First-principles data

According to r2SCAN+rVV10, Pm-3m TiRu(111) on C2/c YNbO4(010) has a shortest film–substrate distance of 2.03 Å and an interfacial dipole energy of 0.214 eV.

At the r2SCAN+rVV10 level, scheelite HfGeO4(001) on a tetragonal K2PdCl4(001) substrate shows a work of separation W_sep of 0.217 J m-2, a shortest film–substrate distance of 2.78 Å and an interfacial dipole energy of 0.477 eV.